Calculated properties

We ran HSE06 on C on Al's site next to Zn on Al's site in alpha-Al2O3 (space group R-3c) (charge -1, spin 1/2, about C1 symmetry, nucleus: O with 1 C at 1.39 Å and 3 Al at 1.95 to 2.22 Å, 1.39 Å from the atom with the most spin) and found that its spin-up minus spin-down p occupation in the atom's PAW sphere is 0.044 electrons.
When a vanadium-for-Hf substitution in monoclinic hafnia (space group P2$_1$/c) (charge -1, spin 1, about C1 symmetry, nucleus: O with 3 Hf at 2.12 to 2.22 Å and 1 V at 2.15 Å, 2.15 Å from the atom with the most spin) is calculated with HSE06, the spin-up minus spin-down p occupation in the atom's PAW sphere is -0.004 electrons.